Simulation summary

With PBEsol, we obtain for the mercury hafnium fluoride HgHfF6 [R-3, No. 148] (remark: doubtful) an atomic volume of 18.5 Å3/atom.
Calculations on the tin magnesium oxide SnMg3O4 [P-4m2, No. 115] with r2SCAN+rVV10 yield a formation energy per atom of -2.30 eV per atom.